Simulation summary

At the hybrid DFT (HSE06) level, AlAsGa2InSb3 (Pm) shows an energy of mixing from InAl3AsSb3 and InGa3AsSb3 in the Pm structure of 0.649 meV/atom.